Computed values

Q: What does r2SCAN+rVV10 give for ZrCl₄ on the pristine TiO₂-terminated (001) surface of tetragonal SrTiO₃ (coverage 0.83 per nm², intact) (remark: the real surface's reconstruction is left out)?
A: The shortest bond from adsorbate Zr to surface Sr is 3.18 Å, the shortest bond from adsorbate Cl to surface Ti is 2.39 Å, the shortest bond from adsorbate Zr to surface O is 2.12 Å and the largest change in Zr-Cl bond length on adsorption is 0.409 Å.